DFT results

Sr3Al2MoO9 (P-3m1) by r²SCAN shifted to the HSE06 gap → theoretical onset above band gap 0.28 eV, onset of direct absorption at 10 per μm 3.83 eV, direct absorption at 589 nm 0.00 per μm, efficiency of an ideal solar cell 0.5 μm thick by direct absorption 5.2 %